| Compound | Space group | Theory | Density of states N(E) averaged over approximately EF ± 0.4 eV [states/eV per atom] |
|---|---|---|---|
| Ir₅Ge₇ | I4mm | LDA | 0.389 |